* HgBeMg2Te4 (P-42m): GGA-PBEsol volume per atom 30.4 Å3/atom
* V2MoC2 (R-3m): PET-OMAD-S (machine-learned potential) volume per atom 10.5 Å3/atom